Simulation summary

crystal	case	method	remark	shortest bond length Br-Cu (to the surface) [Å]	longest bond length Br-Cu (to the surface) [Å]	height above the adsorbate-free surface's top heavy atom [Å]
bare Cu(111)	Br atom (bonded to 3 Cu of the surface) of reacted SiH2Br2 (split into BrH2Si (on Cu) and Br (on Cu)), coverage 1.14 per nm²	r2SCAN+rVV10	other products may be lower	2.48	2.53	2.0